With ωB97X-D3(BJ), we obtain for the reactant complex of the gas-phase reaction Si(CH3)3(NHSi(CH3)3) + Si(OH)(CH3)(OSiH3)2 → Si(CH3)(OSiH3)2(OSi(CH3)3) + Si(CH3)3(NH2) (singlet; second reactant: a molecular model of a silanol beside a methyl; surface modeled: a low-k organosilicate) a separation of the hydrogen and nitrogen atoms between which the reaction forms a bond of 1.87 angstrom and a H-N Mayer bond order (bond formed by the reaction) of 0.09.
With RPBE//rev-vdW-DF2, we obtain for the reaction Ti(N(CH3)2)2Cl2(g) + 11/6 [AlCl3]2(g) + 9/2 H2(g) → Al3Ti(s) + 2/3 AlCl3(g) + 2 CH3NCH2(g) + 11 HCl(g) (remark: this method missed its lab check, putting depositions too far uphill) a ΔE_el for the reaction of 14.38 eV, a Δ_rG at 200 °C, p_i = 1 bar for every gas of 9.64 eV, a Δ_rG at 300 °C, p_i = 1 bar for every gas of 8.74 eV and a Δ_rG at 400 °C, p_i = 1 bar for every gas of 7.85 eV.
With RPBE//rev-vdW-DF2, we obtain for the elementary step *Al(CH3)3Cl + *MoO2Cl → *Al(CH3)2Cl + *MoO2(CH3)Cl on the Mo(110) surface (remark: a pose with a barely broken bond is lower; a lower minimum lies just before the saddle; only an estimate, as no saddle converged; further bonds break past the saddle) a reaction barrier referenced to the separately adsorbed reactants of 1.10 eV.
Calculations on O interstitial in low-density amorphous InGaZnO4 (5.24 g/cm³) (at a site where it rests at charge 0 as a peroxide ion, with O bonded to Zn at 1.96 Å, Zn at 2.10 Å, In at 2.23 Å, and O bonded to Zn at 2.01 Å, In at 2.32 Å) with HISS (remark: a learned potential made the glass; not checked against measurements, and a related check on crystals missed; one site in one model) yield a (-2/0) defect level below the bottom of the conduction band of 1.29 eV and a (-2/0) defect level above the top of the valence band of 2.24 eV.
With ωB97M(2)//PBE0-D3(BJ), we obtain for the gas-phase reaction AlMe2Cl + HF → AlMe2F + HCl (remark: not checked against measurements; the saddle lies below the separated products; the reactants first form a complex; the barrier from the reactants' complex may be much higher) an apparent enthalpy barrier of the single step at 298 K, relative to infinitely separated reactants of -34.0 kJ/mol.
With HSE06 on r2SCAN geometries, we obtain for F-43m 3C-SiC with Sb impurities filling 3.7% of the Si sites (N_Sb = 1.8×10²¹ cm⁻³) (neutral dopants arranged periodically, fixed undoped r2SCAN cell, without spin-orbit interaction) (remark: not checked against measurements) an ε_F − ε_c for rigid undoped-host bands at matched electron concentration of 0.728 eV and a rigid-band DOS at E_F of the host at the same n-type carrier concentration of 4.2e+21 per eV per cm³.
Calculations on the (116)[1-10] symmetric tilt grain boundary in C11b WSi2 with RPBE (remark: not checked against measurements) yield an excess energy of the grain boundary per unit area of 1.089 J m⁻².
Calculations on the band of the rock of CH3 bonded to Si (the highest in wavenumber of 3 such; 2 modes per cell) at the reacting site before the step O-H* + O-SiMe2(NMe2)* → (O)2SiMe2* + HNMe2 (earlier: SiMe2(NMe2)2 binds at O-H and loses NMe2 as HNMe2) on amorphous SiO2 with 4.1 OH/nm² (1.5 nm² per periodic cell) with DFT (PBEsol) (remark: not checked against measurements; one small patch, and a learned potential made the glass) yield a surface-normal component of the infrared intensity per cell of 46 km/mol.
With RPBE on rescaled rev-vdW-DF2 geometries, we obtain for Hf in place of one Si atom in the top plane of the Si-terminated NbSi2(10-12) surface (remark: the same calculation in rev-vdW-DF2 missed its lab check on pure metals) a Hf-for-Si substitution energy vs. solid hafnium and silicon of 1.18 eV and a segregation energy relative to the equivalent site 4.1 Å below the surface (negative if this site is favored) of -0.33 eV.
Calculations on an In atom (with a share of the trapped electrons; neighbours O at 2.10, 2.29 and 2.31 Å; nearest metal In at 3.26 Å; 1.68 Å from the defect) at an O vacancy holding one H (charge -1; as H on metal; the missing O was bonded to 1 In, 1 Ga and 1 Zn; nearest metals In at 1.7 Å, In at 2.0 Å, In at 2.3 Å, Zn at 2.3 Å and Zn at 3.7 Å) in amorphous multicomponent oxide with In, Ga and Zn cations in a mole ratio of 5:1:6 with HSE06 on r2SCAN geometries (remark: such values missed their lab check, which had only other elements; a learned potential made the glass; the structure isn't a minimum in HSE06; metals trap two of the electrons, and in HSE06 such forms are almost never as stable as charge +1) yield an indium-115 quadrupolar coupling C_Q of -275 MHz and an asymmetry parameter η of the electric field gradient tensor of 0.75.
Calculations on gas-phase bond cleavage in RuOBr2⁻ yielding RuBr2 + O⁻ with ωB97M-V//ωB97X-D3(BJ) (remark: not checked against measurements; unsure, as CCSD(T) disagrees) yield a dissociation energy D_0 of 5.80 eV.
With r2SCAN+rVV10, we obtain for H2O adsorbed on bare diamond(100), with symmetric dimers (2×1) (coverage 0.99 per nm², intact) (remark: a lower magnetic state wasn't used; at best metastable, as a reacted form is lower in r2SCAN+rVV10) a shortest nonbonded O···C distance between adsorbate O and surface C of 2.98 angstrom and a largest O-H bond length change upon adsorption of 0.002 angstrom.
Calculations on the 180° domain wall on the (31-40) plane in wurtzite MgSe (IDB* inversion domain boundary, kinks every 3½ unit cells, wall step by motion of these kinks, biaxial strain of +3% normal to the c axis) with HSE06 on r2SCAN+rVV10 geometries (remark: not checked against measurements) yield a domain wall energy density of 58.2 mJ/m² and a barrier to domain-wall propagation by one step, whole wall moving together of 32.0 mJ/m².
With r2SCAN meta-GGA, we obtain for polar orthorhombic (Pca21) ZrO2 with Te on 3.12% of the cation sites (stress-free, one quasi-random Zr31TeO64 cell, uniform polarization reversal through the tetragonal structure) (remark: not checked against measurements) a ΔE_sw (switching barrier) of 50.8 meV per formula unit, an E_reversed − E_initial (dopants fixed in place) of 0.1 meV per formula unit and a P_sp (half the switching charge along c) of 49.7 μC/cm2.
With HISS, we obtain for near-interfacial V_O in an amorphous Al2O3/SiO2 bilayer, both layers amorphous (within a-Al2O3, 0.5 Å beyond interface 2, first shell of 3 Al) (remark: one site in one model; shallow levels aren't counted; includes a wider rearrangement of the stack; a lower structure may be missing) a lowest-formation-energy charge state with the Fermi level at the valence band edge of amorphous Al2O3 of 2 e and a thermodynamically stable charge state for E_F at the a-Al2O3 CBM of 0.00 e.
Calculations on gaseous GaF(NH2)⁺ (singlet, cation of: amidofluorogallium) with ωB97X-D3(BJ) yield an energy of zero-point vibrations of 0.738 eV, a harmonic frequency of the softest vibrational mode of 156 cm-1 and a max. harmonic vib. freq. of 3664 cm-1.
Calculations on RuO(CH2CHCHCH2)(a) → Ru(CH2CHCHCH2)(a) + O(a) on the Ru(10-15) facet with r2SCAN+rVV10//rev-vdW-DF2 (remark: the same calculation in rev-vdW-DF2 missed its lab check; a bond is so stretched that an adsorbate may be little more than its pieces) yield a reaction barrier measured from the adsorbed reactant of 0.31 eV.
With LDA on r2SCAN+rVV10 geometries, we obtain for Ti substituting for Zn at the 180° domain wall on (21-30) in wurtzite ZnO (IDB*, kink density 1 per 2.5 cells, wall displacement via kink migration, charge +2, wall coverage one defect per 89 Å²) (remark: not checked against measurements; uncorrected for its images' field, which can attract the wall) an activation energy of the single wall step that crosses the defect, taken in the easier direction of 0.159 eV, an energy barrier for the DW to step through the point defect, hard direction of motion of 0.165 eV, a largest overall uphill energy for the domain wall to get past the defect, easier of the two directions of 0.670 eV and a highest overall energy barrier for domain-wall motion past the defect in the harder direction of 0.671 eV.
With r2SCAN on r2SCAN+rVV10 geometries, we obtain for a free-standing (001) film of 6 cation layers cut from polar orthorhombic (Pca21) Hf0.5Zr0.5O2 (polar axis c, Hf and Zr in alternate planes, with 2 HF taken up on each face per 26 Å² cell, faces named by its polarization as cut) (remark: not checked against measurements; the film left that phase as it relaxed, and what it became depends on the search; rough, as the bare film leaves this phase) an integral adsorption energy per HF, starting from the uncovered film (negative for exothermic uptake) of -2.260 eV.
With RPBE ΔSCF on r2SCAN+rVV10 geometries, we obtain for a C atom (bonded to 3 H and B, and to Rh of the surface; one of 3 alike) of intact adsorbed BMe3 on bare Rh(111) surface (θ = 1.01 nm⁻²) (remark: not checked against measurements) a core-level C 1s binding-energy shift (relative to C bonded to 3 H and B in gaseous BMe3, after adding the adsorbate-free surface's work function) of -1.29 eV.
Calculations on D019 Al3Y(0001) under a thin melt-quenched TiN layer (layer of 44 atoms per nm², mean of 2 samples, 137 Å² surface cell) with LAK + Boltzmann transport (remark: the same calculation in r2SCAN missed its lab check on pure metals; a learned potential made the layer; so thin a layer can crystallize, which makes the result depend on the cell) yield a degree of diffuse electron scattering, 1 - p (0 when purely specular) of 0.708 and a surface-scattering contribution to the resistivity–thickness product per surface, thick-film limit of 40.62 μΩ cm nm.
With r2SCAN+rVV10//rev-vdW-DF2, we obtain for the decomposition step of surface-bound cyclic CH(O)CHCHCHCHCHCHCH to cyclic CHCHCHCHCHCHCHCH plus adsorbed O on Cu(111) (remark: the same calculation in rev-vdW-DF2 missed its lab check) a reaction barrier measured from the adsorbed reactant of 0.49 eV.
With transition-state theory on HSE06-D3(BJ)//r2SCAN+rVV10, we obtain for the reaction [C4H9O3P]H* + HfCl4 → [C4H9O3P]HfCl3* + HCl at a full inhibitor layer of butylphosphonic acid (bound by BuPO3H2 + OH* → PC4H10O3* + H2O; 4.7 per nm²) on amorphous Ta2O5 with 4.7 OH per nm² (1.27 nm² cell, gas at 10 Pa) (remark: not checked against measurements; one patch of a glass that a learned potential made; the slab has a lower form; with estimated vibrations) a log10(net TOF / s⁻¹) at 150 °C, without competing reactions of -5.8, a log10(net TOF / s⁻¹) at 250 °C, without competing reactions of -4.9 and a log10(net TOF / s⁻¹) at 350 °C, without competing reactions of -4.3.
With rev-vdW-DF2//r2SCAN+rVV10, we obtain for the removal of one surface atom as SiCl(g) on (0001) surface of 4H-polytype SiC after Cl displaces 1.0 OH per nm² from an adlayer of one OH on each top Si (0.98 nm² slab cell) (remark: not checked against measurements; an upper bound; on the hexagonally stacked one of this polytype's two terraces; the starting surface has a lower form) a ΔE_removal at the most favorable site found, with any ligands drawn from the surface of 9.08 eV.
With RPBE on r2SCAN geometries, we obtain for one impact of a neutral 5 eV H atom on rearranged form of amorphous Si3N4 with NH2 and NH (incident along the normal, on a line that passes 1.12 Å from N 4.2 Å below the top and 0.41 Å from Si 5.2 Å below the top, slab at 0 K, at the moment of the greatest force on the projectile) (remark: not checked against measurements; one trajectory, not a mean; a learned potential made the glass) a potential energy referenced to the undisturbed surface and a distant projectile of 3.93 eV.
With r2SCAN meta-GGA, we obtain for near-interface Ge_Si with added H in a-SiO2/a-InGaZnO4 (model 2) (at a depth of 2.5 Å in amorphous SiO2 from interface 1) (remark: one site in one model; not checked against measurements) a binding energy relative to interstitial H 5.0 Å into amorphous SiO2, bound positive, Fermi level at the amorphous InGaZnO4 valence band edge of 0.57 eV, a H dissociation energy to interstitial H 5.0 Å into a-SiO2, E_F at mid-gap of a-InGaZnO4 of 0.57 eV and a binding energy of H relative to interstitial H at 5.0 Å into the amorphous SiO2, positive for bound, E_F at the a-InGaZnO4 CBM of 0.57 eV.
Calculations on the gas-phase dissociation n-C3F7⁻ → C3F6⁻ + F (parent molecule: heptafluoropropyl radical) with ωB97M-V//ωB97X-D3(BJ) (remark: not checked against measurements) yield a dissociation energy D_0 of 4.26 eV.
Calculations on Mg on Mo's site in 2H-MoSe2 [P63/mmc] with HSE06 hybrid DFT yield a zero-phonon line for hole capture in charge state -2 of 1.02 eV, a reorganization energy for hole capture by the q = -2 defect of 0.05 eV, a free-to-bound emission peak (radiative hole capture, initial q = -2) of 0.98 eV and a luminescence band width at 300 K for capture of a hole by the defect with charge -2 of 0.12 eV.
Calculations on Au on Hf's site in monoclinic HfO2 [P21/c] (net spin 1 μB at charge +2 and 0 μB at charge +1) with DD-r2SCAN + one-dimensional multiphonon theory with HSE06 coupling (remark: the host also self-traps holes; from an extrapolated curve; such values missed their lab check badly, and real capture can be far faster) yield a hole capture cross-section σ_p at 300 K via direct multiphonon emission, defect charge q = +1 before capture of 1.8e-18 cm².
With r2SCAN meta-GGA, we obtain for B on Si's site next to a vacancy of Si in diamond cubic Si [Fd-3m] (net spin 1 μB at charge 0 and 2 μB at charge -1) (remark: the spin is unsure; this method missed its lab check) a (-1/0) defect level above the top of the valence band of 0.51 eV and a (-1/0) defect level below the bottom of the conduction band of 0.26 eV.
Calculations on a Zn atom (bonded to 4 O; to 5 O without the defect; 3.52 Å from the defect) at interstitial H (charge +1; as a hydroxyl; nearest metals In at 2.6 Å, In at 2.7 Å, Zn at 2.9 Å, In at 3.2 Å and In at 3.3 Å) in amorphous multicomponent oxide with In, Ga and Zn cations in a mole ratio of 4:2:3 with HSE06 on r2SCAN geometries (remark: such values missed their lab check; a learned potential made the glass) yield a ⁶⁷Zn NMR quadrupolar coupling parameter C_Q of -29.2 MHz.
With rev-vdW-DF2//r2SCAN+rVV10, we obtain for the reaction Si2H6(g) → SiH3* + SiH3* (dissociative adsorption; the two halves go to facing atoms of two dimer rows) at whichever two nearby dimer atoms give the lowest path (bare Ge and bare Ge) on bare Ge(001)-(2×1) surface, biaxial strain +1.5% (in-plane supercell area 2.64 nm²) (remark: r2SCAN+rVV10 missed its lab check on barriers; a lower path may exist; other bonds change too; the product isn't quite the equation's) a reverse reaction barrier of 0.28 eV.